We ran r²SCAN on HfTi2NiCu2Al3 in Amm2 and found that its Drude plasma frequency is 2.44 eV, its RMS Fermi velocity is 2.91 ×10⁵ m/s, its ρλ is 25.5 ×10⁻¹⁶ Ω m², its lowest free-carrier plasma energy is 1.66 eV, its max. plasma freq. is 3.49 eV and its product of bulk resistivity and mean free path (ρ_0λ) along the optimal axis is 12.9 ×10⁻¹⁶ Ω m².
We ran r²SCAN on NiPdPtZn in I-4m2 and found that its Drude plasma frequency is 5.55 eV, its RMS Fermi velocity is 4.75 ×10⁵ m/s, its ρλ is 11.2 ×10⁻¹⁶ Ω m², its lowest free-carrier plasma energy is 5.25 eV, its max. plasma freq. is 6.10 eV and its product of bulk resistivity and mean free path (ρ_0λ) along the optimal axis is 11.1 ×10⁻¹⁶ Ω m².
When La2Ta3Si4 in P21/c is calculated with r²SCAN, the Drude plasma frequency is 2.25 eV, the RMS Fermi velocity is 2.68 ×10⁵ m/s, the ρλ is 28.3 ×10⁻¹⁶ Ω m², the lowest free-carrier plasma energy is 1.87 eV, the max. plasma freq. is 2.46 eV and the product of bulk resistivity and mean free path (ρ_0λ) along the optimal axis is 23.9 ×10⁻¹⁶ Ω m².
When Ba3Zn2In2Ge4 in P-3m1 is calculated with r²SCAN, the Drude plasma frequency is 1.13 eV, the RMS Fermi velocity is 4.16 ×10⁵ m/s, the ρλ is 183 ×10⁻¹⁶ Ω m², the lowest free-carrier plasma energy is 0.57 eV, the max. plasma freq. is 1.33 eV and the product of bulk resistivity and mean free path (ρ_0λ) along the optimal axis is 143 ×10⁻¹⁶ Ω m².
When MgIn6Sn in P4/mmm is calculated with r²SCAN, the Drude plasma frequency is 8.42 eV, the RMS Fermi velocity is 12.4 ×10⁵ m/s, the ρλ is 9.06 ×10⁻¹⁶ Ω m², the lowest free-carrier plasma energy is 8.38 eV, the max. plasma freq. is 8.44 eV and the product of bulk resistivity and mean free path (ρ_0λ) along the optimal axis is 8.97 ×10⁻¹⁶ Ω m².
When ScNiRuP2 in I-4m2 is calculated with r²SCAN, the Drude plasma frequency is 3.73 eV, the RMS Fermi velocity is 3.62 ×10⁵ m/s, the ρλ is 14.4 ×10⁻¹⁶ Ω m², the lowest free-carrier plasma energy is 2.79 eV, the max. plasma freq. is 5.12 eV and the product of bulk resistivity and mean free path (ρ_0λ) along the optimal axis is 7.91 ×10⁻¹⁶ Ω m².
We ran r²SCAN on Y2CoNiSi4 in Amm2 and found that its Drude plasma frequency is 4.55 eV, its RMS Fermi velocity is 5.66 ×10⁵ m/s, its ρλ is 14.0 ×10⁻¹⁶ Ω m², its lowest free-carrier plasma energy is 2.56 eV, its max. plasma freq. is 5.49 eV and its product of bulk resistivity and mean free path (ρ_0λ) along the optimal axis is 9.49 ×10⁻¹⁶ Ω m².
We ran r²SCAN on CaAu2Zn3 in C2/m and found that its Drude plasma frequency is 4.83 eV, its RMS Fermi velocity is 7.72 ×10⁵ m/s, its ρλ is 17.4 ×10⁻¹⁶ Ω m², its lowest free-carrier plasma energy is 3.44 eV, its max. plasma freq. is 6.00 eV and its product of bulk resistivity and mean free path (ρ_0λ) along the optimal axis is 11.9 ×10⁻¹⁶ Ω m².
We ran r²SCAN on TiV6Mo3 in P21/m and found that its Drude plasma frequency is 3.51 eV, its RMS Fermi velocity is 2.57 ×10⁵ m/s, its ρλ is 11.7 ×10⁻¹⁶ Ω m², its lowest free-carrier plasma energy is 3.16 eV, its max. plasma freq. is 3.75 eV and its product of bulk resistivity and mean free path (ρ_0λ) along the optimal axis is 10.9 ×10⁻¹⁶ Ω m².
We ran r²SCAN on Sc3IrGa5 in P-62m and found that its Drude plasma frequency is 3.23 eV, its RMS Fermi velocity is 4.86 ×10⁵ m/s, its ρλ is 24.0 ×10⁻¹⁶ Ω m², its lowest free-carrier plasma energy is 3.20 eV, its max. plasma freq. is 3.28 eV and its product of bulk resistivity and mean free path (ρ_0λ) along the optimal axis is 23.7 ×10⁻¹⁶ Ω m².
When Gd3Ni2 in C2/m is calculated with r²SCAN, the Drude plasma frequency is 2.55 eV, the RMS Fermi velocity is 2.63 ×10⁵ m/s, the ρλ is 21.8 ×10⁻¹⁶ Ω m², the lowest free-carrier plasma energy is 2.10 eV, the max. plasma freq. is 2.99 eV and the product of bulk resistivity and mean free path (ρ_0λ) along the optimal axis is 16.1 ×10⁻¹⁶ Ω m².
We ran r²SCAN on ScAlGe2 in I4/mmm and found that its Drude plasma frequency is 4.38 eV, its RMS Fermi velocity is 6.53 ×10⁵ m/s, its ρλ is 19.2 ×10⁻¹⁶ Ω m², its lowest free-carrier plasma energy is 3.83 eV, its max. plasma freq. is 4.63 eV and its product of bulk resistivity and mean free path (ρ_0λ) along the optimal axis is 18.5 ×10⁻¹⁶ Ω m².